Computed values

Task: estimate the PET-OMAD-S (machine-learned potential) result for Y2HfAs3 (space group P-3m1).
Answer: formation energy -1.4 eV/atom

Q: What does DFT-r2SCAN give for wolframite-type ScNbO4 (space group P2/c)?
A: The shear modulus (Hill average) is 69.20 GPa, the Young's modulus (Hill average) is 183.9 GPa, the Poisson's ratio (Hill average) is 0.329, the longitudinal speed of sound in a polycrystal is 7.539 km/s and the transverse speed of sound in a polycrystal is 3.804 km/s.